PBEsol on HSE06 geometries run on bixbyite indium oxide, nitrogen–nitrogen defect pair (N_{O}–N_{O}), charge +1, spin 1/2, about C2 symmetry, nucleus: In with 5 O at 2.17 to 2.20 Å and 1 N at 2.28 Å, 2.28 Å from the atom with the most spin, mean of 2 alike (remark: rough, as it's sensitive to the k-mesh; the isotropic part lacks core polarization) finished: A_iso(¹¹⁵In) = -25.2 MHz, anisotropic ¹¹⁵In hyperfine interaction constant b (A∥ = a + 2b) = 4.99 MHz